crystal & symmetry & method & largest lasting magnetic moment of any d shell in the paramagnetic regime [μ_B] & max. instantaneous d moment [μ_B] \\
\hline
Co$_8$Si & I4/mmm, No. 139 & PBEsol+DMFT & 0.678 & 1.576 \\